First-principles data

Q: What does DFT (r2SCAN) give for an O atom (bonded to 1 Ga and 2 Zn; 3.26 Å from the defect) at an O vacancy holding one H (charge +1; as H on metal; the missing O was bonded to 2 In and 2 Zn; nearest metals Zn at 1.7 Å, In at 2.5 Å, In at 2.7 Å, Zn at 2.8 Å and Ga at 3.1 Å) in amorphous In-Ga-Zn oxide (In:Ga:Zn = 5:1:3) (remark: such values missed their lab check; a learned potential made the glass; includes a lasting rearrangement of the glass)?
A: The nuclear quadrupole coupling constant C_Q of ¹⁷O is 4.76 MHz and the EFG asymmetry parameter η is 0.69.

Q: What does HSE06 on r²SCAN geometries give for an O atom (bonded to 1 In, 1 Ga and 1 Zn; 2.84 Å from the defect) at an O vacancy holding one H (charge -1; as H on metal; the missing O was bonded to 2 In, 1 Ga and 1 Zn; nearest metals In at 1.5 Å, In at 1.8 Å, In at 2.6 Å, In at 2.8 Å and Ga at 3.4 Å) in amorphous In-Ga-Zn oxide (In:Ga:Zn = 2:3:1) (remark: such values missed their lab check; a learned potential made the glass; metals trap two of the electrons, and in HSE06 such forms are almost never as stable as charge +1)?
A: The nuclear quadrupole coupling constant C_Q of ¹⁷O is 5.40 MHz.

Q: What does HSE06 on r²SCAN geometries give for an O atom (bonded to 1 In and 2 Ga; 2.78 Å from the defect) at an O vacancy (charge 0; the missing O was bonded to 1 In, 2 Ga and 1 Zn; nearest metals Ga at 1.6 Å, In at 1.7 Å, Ga at 2.5 Å, Zn at 2.6 Å and In at 3.8 Å) in non-crystalline In–Ga–Zn oxide with [In]:[Ga]:[Zn] = 1:2:1 (remark: such values missed their lab check; a learned potential made the glass)?
A: The nuclear quadrupole coupling constant C_Q of ¹⁷O is 5.27 MHz.

Task: estimate the HSE06 on r²SCAN geometries result for an O atom (bonded to 2 In and 1 Ga; 2.65 Å from the defect) at an O vacancy holding one H (charge -1; as H on metal; the missing O was bonded to 1 In and 2 Zn; nearest metals Zn at 1.9 Å, In at 2.4 Å, Zn at 2.8 Å, Ga at 3.2 Å and Ga at 3.4 Å) in amorphous InGaZnO4 of low density (5.24 g/cm³) (remark: such values missed their lab check; a learned potential made the glass; metals trap two of the electrons, and in HSE06 such forms are almost never as stable as charge +1).
Answer: nuclear quadrupole coupling constant C_Q of ¹⁷O 3.16 MHz

Q: What does r²SCAN with semicore states give for an O atom (bonded to 1 In and 2 Zn at 1.85 to 2.15 Å) in non-crystalline In–Ga–Zn oxide with [In]:[Ga]:[Zn] = 2:1:3 (pristine, quenched model 1) (remark: such values missed their lab check; a learned potential made the glass)?
A: The nuclear quadrupole coupling constant C_Q of ¹⁷O is -3.14 MHz.

Q: What does HSE06 on r²SCAN geometries give for an O atom (bonded to 4 In; 3.05 Å from the defect) at interstitial H (charge -1; as a hydroxyl; nearest metals In at 2.6 Å, In at 2.6 Å, In at 2.8 Å, In at 2.9 Å and In at 3.0 Å) in a-In2O3 (remark: such values missed their lab check; a learned potential made the glass; it may ionize in a larger cell; metals trap two of the electrons, and in HSE06 such forms are almost never as stable as charge +1; includes a lasting rearrangement of the glass)?
A: The nuclear quadrupole coupling constant C_Q of ¹⁷O is -1.14 MHz.

Q: What does DFT (r2SCAN) give for an O atom (bonded to 2 In and 1 Ga; 2.80 Å from the defect) at interstitial H (charge +1; as a hydroxyl; nearest metals Zn at 2.3 Å, In at 2.5 Å, Zn at 2.6 Å, In at 2.7 Å and Zn at 3.2 Å) in amorphous In-Ga-Zn oxide (In:Ga:Zn = 1:1:2) (remark: such values missed their lab check; a learned potential made the glass)?
A: The nuclear quadrupole coupling constant C_Q of ¹⁷O is 5.54 MHz and the EFG asymmetry parameter η is 0.21.

Q: What does DFT (r2SCAN) give for an O atom (bonded to 3 In; 3.97 Å from the defect) at an O vacancy holding two H (charge 0; as two H on metals; the missing O was bonded to 3 Ga; nearest metals Ga at 1.8 Å, Ga at 2.0 Å, Ga at 2.4 Å, Ga at 2.8 Å and Zn at 3.2 Å) in non-crystalline In–Ga–Zn oxide with [In]:[Ga]:[Zn] = 1:4:1 (remark: such values missed their lab check; a learned potential made the glass)?
A: The nuclear quadrupole coupling constant C_Q of ¹⁷O is 6.42 MHz and the EFG asymmetry parameter η is 0.17.

Q: What does DFT (r2SCAN) give for an O atom (bonded to 2 Ga and 1 Zn; 2.71 Å from the defect) at interstitial H (charge -1; as H on metal; nearest metals In at 1.7 Å, Ga at 2.5 Å, Ga at 2.6 Å, Ga at 3.3 Å and Ga at 3.3 Å) in non-crystalline In–Ga–Zn oxide with [In]:[Ga]:[Zn] = 2:2:1 (remark: such values missed their lab check; a learned potential made the glass; the structure isn't a minimum in HSE06; usually not the lowest form at this charge)?
A: The nuclear quadrupole coupling constant C_Q of ¹⁷O is 5.05 MHz and the EFG asymmetry parameter η is 0.29.

Q: What does LAK on r²SCAN geometries give for an O atom (bonded to 1 In, 2 Ga and 1 Zn; to 2 Ga and 1 Zn without the defect; 3.64 Å from the defect) at an O vacancy (charge +2; the missing O was bonded to 1 In and 2 Ga; nearest metals Ga at 2.3 Å, In at 2.3 Å, Ga at 2.8 Å, Ga at 3.2 Å and Ga at 3.2 Å) in amorphous In-Ga-Zn oxide (In:Ga:Zn = 1:3:2) (remark: such values missed their lab check; a learned potential made the glass)?
A: The nuclear quadrupole coupling constant C_Q of ¹⁷O is 3.63 MHz.

Task: estimate the LAK on r²SCAN geometries result for an O atom (bonded to 2 Ga and 2 Zn; 2.76 Å from the defect) at an O vacancy holding two H (charge +2; as one H on metal and a hydroxyl; the missing O was bonded to 1 Ga and 3 Zn; nearest metals Ga at 1.7 Å, Zn at 2.0 Å, Zn at 2.1 Å, Zn at 2.4 Å and Ga at 3.3 Å) in amorphous In-Ga-Zn oxide (In:Ga:Zn = 1:3:6) (remark: such values missed their lab check; a learned potential made the glass; includes a lasting rearrangement of the glass; the sign means little, as η is near 1).
Answer: nuclear quadrupole coupling constant C_Q of ¹⁷O 2.93 MHz

Q: What does LAK on r²SCAN geometries give for an O atom (bonded to 3 In and 1 Zn at 1.89 to 2.44 Å) in non-crystalline In–Ga–Zn oxide with [In]:[Ga]:[Zn] = 3:2:1 (pristine, quenched model 2) (remark: such values missed their lab check; a learned potential made the glass)?
A: The nuclear quadrupole coupling constant C_Q of ¹⁷O is 3.64 MHz.

Task: estimate the HSE06 on r²SCAN geometries result for an O atom (bonded to 2 Ga and 1 Zn at 1.88 to 1.99 Å) in amorphous In-Ga-Zn oxide (In:Ga:Zn = 2:1:2) (defect-free, quenched sample 1) (remark: such values missed their lab check; a learned potential made the glass).
Answer: nuclear quadrupole coupling constant C_Q of ¹⁷O 4.72 MHz

Q: What does DFT (r2SCAN) give for an O atom (bonded to 1 In, 1 Ga and 2 Zn; 3.05 Å from the defect) at an O vacancy holding one H (charge +1; as H on metal; the missing O was bonded to 2 In and 2 Zn; nearest metals Zn at 2.0 Å, In at 2.2 Å, In at 2.2 Å, Zn at 2.5 Å and Zn at 3.5 Å) in non-crystalline In–Ga–Zn oxide with [In]:[Ga]:[Zn] = 2:1:1 (remark: such values missed their lab check; a learned potential made the glass)?
A: The nuclear quadrupole coupling constant C_Q of ¹⁷O is -1.03 MHz and the EFG asymmetry parameter η is 0.66.

Q: What does LAK on r²SCAN geometries give for an O atom (bonded to 2 In and 1 Ga at 1.93 to 2.13 Å) in amorphous In-Ga oxide (In:Ga = 2:1) (defect-free, quenched sample 1) (remark: such values missed their lab check; a learned potential made the glass)?
A: The nuclear quadrupole coupling constant C_Q of ¹⁷O is 5.09 MHz.

Q: What does DFT (r2SCAN) give for an O atom (bonded to 1 In and 2 Ga at 1.85 to 2.19 Å) in amorphous InGaO_x (In/Ga = 1/1) (pristine, quenched model 1) (remark: such values missed their lab check; a learned potential made the glass)?
A: The nuclear quadrupole coupling constant C_Q of ¹⁷O is 5.97 MHz and the EFG asymmetry parameter η is 0.56.

Task: estimate the LAK on r²SCAN geometries result for an O atom (bonded to 2 Ga and 1 Zn; 3.25 Å from the defect) at interstitial H (charge +1; as a hydroxyl; nearest metals Ga at 2.4 Å, Ga at 2.5 Å, Ga at 2.5 Å, Zn at 2.6 Å and Zn at 2.7 Å) in amorphous GaZnO_x (Ga/Zn = 1/1) (remark: such values missed their lab check; a learned potential made the glass).
Answer: nuclear quadrupole coupling constant C_Q of ¹⁷O 6.03 MHz

Task: estimate the HSE06 on r²SCAN geometries result for an O atom (bonded to 3 In; to 2 In and 2 Zn without the defect; 3.49 Å from the defect) at interstitial H (charge -1; as a hydroxyl; nearest metals Zn at 2.3 Å, Zn at 2.3 Å, Zn at 2.5 Å, In at 2.6 Å and Ga at 2.7 Å) in non-crystalline In–Ga–Zn oxide with [In]:[Ga]:[Zn] = 5:1:6 (remark: such values missed their lab check; a learned potential made the glass; it may ionize in a larger cell; metals trap two of the electrons, and in HSE06 such forms are almost never as stable as charge +1; includes a lasting rearrangement of the glass).
Answer: nuclear quadrupole coupling constant C_Q of ¹⁷O 4.21 MHz

Q: What does DFT (r2SCAN) give for an O atom (bonded to 3 Ga at 1.88 to 2.05 Å) in amorphous InGaO_x (In/Ga = 1/5) (pristine, quenched model 1) (remark: such values missed their lab check; a learned potential made the glass)?
A: The nuclear quadrupole coupling constant C_Q of ¹⁷O is 3.06 MHz and the EFG asymmetry parameter η is 0.47.

Q: What does LAK on r²SCAN geometries give for an O atom (bonded to 2 In, 1 Ga and 1 Zn; 3.48 Å from the defect) at interstitial H (charge +1; as a hydroxyl; nearest metals Ga at 2.3 Å, Zn at 2.4 Å, Ga at 2.8 Å, In at 3.1 Å and Zn at 3.2 Å) in non-crystalline In–Ga–Zn oxide with [In]:[Ga]:[Zn] = 4:2:3 (remark: such values missed their lab check; a learned potential made the glass)?
A: The nuclear quadrupole coupling constant C_Q of ¹⁷O is 2.44 MHz.

Q: What does LAK on r²SCAN geometries give for an O atom (bonded to 2 In and 1 Ga at 1.86 to 2.32 Å) in amorphous In-Ga-Zn oxide (In:Ga:Zn = 10:1:1) (defect-free, quenched sample 4) (remark: such values missed their lab check; a learned potential made the glass)?
A: The nuclear quadrupole coupling constant C_Q of ¹⁷O is 4.38 MHz.

Task: estimate the DFT (r2SCAN) result for an O atom (bonded to 3 Ga; 2.94 Å from the defect) at interstitial H (charge -1; as H on metal; nearest metals Ga at 1.6 Å, Ga at 2.1 Å, Ga at 3.0 Å, Ga at 3.1 Å and Zn at 3.3 Å) in amorphous Ga-Zn oxide (Ga:Zn = 5:1) (remark: such values missed their lab check; a learned potential made the glass; usually not the lowest form at this charge; includes a lasting rearrangement of the glass).
Answer: nuclear quadrupole coupling constant C_Q of ¹⁷O 5.68 MHz and EFG asymmetry parameter η 0.21

Q: What does DFT (r2SCAN) give for an O atom (bonded to 1 In and 2 Zn; 2.65 Å from the defect) at an O vacancy holding two H (charge 0; as two H on metals; the missing O was bonded to 1 In and 3 Zn; nearest metals Zn at 2.1 Å, Zn at 2.1 Å, Zn at 2.3 Å, In at 2.3 Å and Zn at 3.2 Å) in amorphous InZnO_x (In/Zn = 1/3) (remark: such values missed their lab check; a learned potential made the glass)?
A: The nuclear quadrupole coupling constant C_Q of ¹⁷O is 4.94 MHz and the EFG asymmetry parameter η is 0.53.

Task: estimate the DFT (r2SCAN) result for an O atom (bonded to 2 In and 1 Ga at 1.88 to 2.16 Å) in non-crystalline In–Ga–Zn oxide with [In]:[Ga]:[Zn] = 3:1:1 (pristine, quenched model 4) (remark: such values missed their lab check; a learned potential made the glass).
Answer: nuclear quadrupole coupling constant C_Q of ¹⁷O -3.85 MHz and EFG asymmetry parameter η 0.82

Task: estimate the HSE06 on r²SCAN geometries result for an O atom (bonded to 3 Ga; 3.12 Å from the defect) at an O vacancy (charge +2; the missing O was bonded to 3 Ga; nearest metals Ga at 2.1 Å, Ga at 2.4 Å, Ga at 3.0 Å, Ga at 3.2 Å and Ga at 3.5 Å) in a-Ga2O3 (remark: such values missed their lab check; a learned potential made the glass; the structure isn't a minimum in HSE06; includes a lasting rearrangement of the glass).
Answer: nuclear quadrupole coupling constant C_Q of ¹⁷O 5.03 MHz

Task: estimate the LAK on r²SCAN geometries result for an O atom (bonded to 2 Ga and 1 Zn; 3.37 Å from the defect) at interstitial H (charge -1; as a hydroxyl; nearest metals Ga at 2.4 Å, Zn at 2.4 Å, Ga at 2.7 Å, Ga at 2.9 Å and Ga at 2.9 Å) in amorphous GaZnO_x (Ga/Zn = 2/1) (remark: such values missed their lab check; a learned potential made the glass; metals trap two of the electrons, and in HSE06 such forms are almost never as stable as charge +1; includes a lasting rearrangement of the glass).
Answer: nuclear quadrupole coupling constant C_Q of ¹⁷O 5.57 MHz

Q: What does DFT (r2SCAN) give for an O atom (bonded to 4 In; 3.07 Å from the defect) at an O vacancy holding two H (charge 0; as two H on metals; the missing O was bonded to 4 In; nearest metals In at 2.1 Å, In at 2.2 Å, In at 2.7 Å, In at 3.0 Å and In at 3.5 Å) in amorphous In-Zn oxide (In:Zn = 2:1) (remark: such values missed their lab check; a learned potential made the glass; the structure isn't a minimum in HSE06)?
A: The nuclear quadrupole coupling constant C_Q of ¹⁷O is -2.31 MHz and the EFG asymmetry parameter η is 0.72.

Q: What does HSE06 on r²SCAN geometries give for an O atom (bonded to 1 In and 3 Zn at 1.94 to 2.10 Å) in amorphous InZnO_x (In/Zn = 1/2) (pristine, quenched model 2) (remark: such values missed their lab check; a learned potential made the glass)?
A: The nuclear quadrupole coupling constant C_Q of ¹⁷O is 2.19 MHz.